Relaxed structures from a DFT study of Cd on Ga's site next to a vacancy of P in GaP (F-43m)

They can include metastable forms, forms that only their symmetry keeps from distorting, and reference structures, such as a clean host or a free molecule. Many lattices were held, and may come from another functional. Learned potentials proposed many of the starting structures, and made any amorphous part.

A supercell with the defect (1 Cd, 107 Ga and 107 P atoms), relaxed in r2SCAN:
215
Lattice="0 0 16.3558 0 16.3559 0 -16.3559 0 0" pbc="T T T"
Ga -5.438 0.006 0.005
Ga -13.707 2.662 0.012
Ga -8.172 2.726 -0.001
Ga -5.458 5.46 0
Ga -13.633 8.182 0
Ga -8.183 8.174 0.001
Ga -2.724 8.182 0.001
Ga -16.352 10.916 0.003
Ga -10.899 10.899 0.001
Ga -5.436 10.92 0.008
Ga -8.174 13.634 0.001
Ga -2.662 13.695 0.032
Cd -15.899 0.485 0.456
P -1.357 4.068 1.34
P -12.276 14.989 1.333
P -9.536 1.361 1.361
P -4.074 1.365 1.364
P -12.319 4.038 1.357
P -6.814 4.089 1.364
P -14.995 6.816 1.36
P -9.559 6.798 1.361
P -4.081 6.809 1.363
P -12.268 9.542 1.364
P -6.812 9.543 1.363
P -1.361 9.546 1.363
P -14.992 12.28 1.364
P -9.543 12.272 1.362
P -4.062 12.294 1.362
P -6.809 14.995 1.363
P -1.292 15.068 1.381
Ga -8.171 0 2.724
Ga -16.346 2.665 2.652
Ga -10.905 2.722 2.712
Ga -5.445 2.718 2.716
Ga -13.637 5.447 2.718
Ga -8.182 5.447 2.723
Ga -2.715 5.442 2.728
Ga -10.909 8.174 2.723
Ga -5.449 8.175 2.727
Ga 0.001 8.182 2.723
Ga -13.638 10.909 2.717
Ga -8.179 10.904 2.727
Ga -2.727 10.908 2.727
Ga -10.906 13.633 2.732
Ga -5.448 13.629 2.727
Ga -0.047 13.624 2.714
Ga -13.612 16.291 2.743
Ga -2.728 16.316 2.722
P -14.999 4.039 4.037
P -1.35 1.345 4.061
P -12.297 1.366 4.059
P -6.813 1.365 4.088
P -9.551 4.084 4.083
P -4.087 4.086 4.084
P -12.273 6.805 4.083
P -6.818 6.812 4.086
P -1.36 6.813 4.084
P -14.991 9.542 4.088
P -9.544 9.537 4.086
P -4.089 9.54 4.089
P -12.27 12.267 4.086
P -6.815 12.266 4.089
P -1.365 12.254 4.105
P -15.023 14.989 4.079
P -9.54 14.994 4.086
P -4.103 14.991 4.104
Ga -8.181 2.724 5.446
Ga -2.712 2.732 5.437
Ga -10.907 5.45 5.449
Ga -0.007 5.429 5.427
Ga -5.452 5.451 5.45
Ga -13.632 8.174 5.447
Ga -13.624 13.633 5.449
Ga -10.914 16.345 5.442
Ga -5.456 0.002 5.457
Ga -0.005 0.006 5.458
Ga -13.644 2.722 5.451
Ga -8.179 8.177 5.451
Ga -2.725 8.178 5.452
Ga -10.905 10.902 5.451
Ga -5.451 10.904 5.454
Ga 0.001 10.899 5.456
Ga -8.175 13.629 5.455
Ga -2.729 13.628 5.453
P -14.995 1.361 6.82
P -9.552 1.362 6.804
P -4.078 1.364 6.806
P -12.273 4.084 6.805
P -6.818 4.087 6.811
P -1.359 4.085 6.812
P -14.995 6.798 6.797
P -9.544 6.812 6.812
P -4.089 6.815 6.813
P -12.27 9.537 6.811
P -6.816 9.54 6.815
P -1.361 9.54 6.819
P -14.994 12.273 6.812
P -9.541 12.265 6.815
P -4.088 12.267 6.821
P -12.27 14.995 6.816
P -6.815 14.994 6.82
P -1.364 14.993 6.815
Ga -13.631 0 8.185
Ga -8.179 0.001 8.177
Ga -2.723 0.002 8.182
Ga -10.909 2.724 8.175
Ga -5.449 2.728 8.174
Ga -0.001 2.726 8.184
Ga -13.633 5.447 8.174
Ga -8.179 5.451 8.177
Ga -2.725 5.454 8.177
Ga -10.905 8.177 8.177
Ga -5.451 8.179 8.179
Ga 0.001 8.174 8.173
Ga -13.629 10.905 8.177
Ga -8.176 10.904 8.18
Ga -2.722 10.909 8.185
Ga -10.901 13.629 8.18
Ga -5.447 13.634 8.186
Ga 0.001 13.635 8.182
P -12.268 1.365 9.542
P -6.812 1.362 9.544
P -1.361 1.364 9.546
P -14.992 4.089 9.542
P -9.545 4.087 9.537
P -4.089 4.09 9.539
P -12.27 6.812 9.537
P -6.816 6.815 9.54
P -1.362 6.822 9.537
P -14.993 9.544 9.544
P -9.541 9.54 9.54
P -4.088 9.545 9.543
P -12.267 12.266 9.541
P -6.812 12.268 9.544
P -14.993 14.995 9.546
P -9.535 14.994 9.54
P -1.359 12.275 9.55
P -4.081 14.997 9.55
Ga -16.351 0.006 10.918
Ga -10.898 0.002 10.9
Ga -5.437 0.008 10.919
Ga -13.64 2.718 10.911
Ga -8.182 2.728 10.907
Ga -2.728 2.728 10.907
Ga -10.906 5.451 10.904
Ga -5.452 5.454 10.904
Ga 0 5.46 10.898
Ga -13.629 8.175 10.906
Ga -8.177 8.18 10.904
Ga -2.722 8.187 10.907
Ga -16.348 10.92 10.919
Ga -10.902 10.904 10.905
Ga -5.445 10.911 10.911
Ga -13.629 13.629 10.908
Ga -8.17 13.634 10.909
Ga -2.71 13.646 10.925
P -1.367 4.108 12.25
P -14.992 1.366 12.282
P -9.55 1.364 12.278
P -4.066 1.363 12.29
P -12.272 4.086 12.269
P -6.817 4.09 12.266
P -14.993 6.809 12.275
P -9.542 6.815 12.266
P -4.09 6.824 12.265
P -12.267 9.54 12.267
P -6.813 9.545 12.267
P -1.36 9.552 12.274
P -14.994 12.294 12.293
P -9.535 12.267 12.267
P -4.081 12.276 12.275
P -12.251 14.992 12.253
P -6.805 14.997 12.275
P -1.349 15.008 12.293
Ga -8.174 0.002 13.633
Ga -10.919 2.732 13.644
Ga -5.449 2.728 13.628
Ga -0.045 2.725 13.624
Ga -13.627 5.441 13.641
Ga -8.179 5.454 13.631
Ga -2.73 5.456 13.625
Ga -10.903 8.178 13.631
Ga -5.449 8.187 13.633
Ga 0.001 8.182 13.632
Ga -13.629 10.908 13.628
Ga -8.171 10.908 13.634
Ga -2.711 10.926 13.645
Ga -10.903 13.628 13.626
Ga -5.431 13.646 13.645
Ga -13.633 16.316 13.627
Ga -2.668 0.035 13.688
Ga -16.324 13.695 13.693
P -12.296 1.346 15.006
P -6.81 1.364 14.995
P -15.015 4.068 14.999
P -9.544 4.085 14.997
P -4.106 4.108 14.989
P -12.272 6.813 14.996
P -6.818 6.822 14.993
P -1.365 6.817 14.991
P -14.993 9.546 14.994
P -9.536 9.54 14.994
P -4.082 9.552 14.996
P -12.251 12.254 14.99
P -6.806 12.275 14.996
P -1.349 12.294 15.007
P -9.541 14.993 14.992
P -4.063 15.008 15.006
P -1.303 1.388 15.053
P -14.974 15.068 15.063
Ga -2.732 2.725 16.31
Ga -10.929 5.429 16.349
Ga -13.642 13.624 16.309
Ga -10.898 0.006 16.35
Ga -0.003 5.454 16.352
